Calculated properties

With HSE06 ΔSCF on r²SCAN+rVV10 geometries, we obtain for a surface Hf atom (bonded to 6 O, and to N of the adsorbate; 1.0 Å below the adsorbate-free surface's top heavy atom) beside reacted Hf(NMe2)4 (turned into C8H25HfN4 (with H from the slab, on Hf and O)) on hydroxylated monoclinic HfO2(001), with 7.6 bridging OH per nm² (coverage 0.95 per nm²) (remark: its lab check passed, but had no case like this; its calibration, in a metal, may not carry over; other products may be lower; less sure for a transition metal in a compound) a Hf 4f7/2 BE (vs. E_vac of the adsorbate-free surface, one-point calibration to experiment) of 21.47 eV.